Calculated properties

GFN1-xTB (tight binding) run on zinc blende silicon carbide finished: E − E(Cm) = -683.9 meV atom⁻¹